RhCo, (001) film, about 8 Å thick ({10-11} on the underlying hexagonal axes), with Pt for the outermost Co by DFT (PBEsol) → work function 5.33 eV
orthorhombic ZrTiSi4 (110) (F222), 4.3 Å slab by r2SCAN meta-GGA → work function 3.53 eV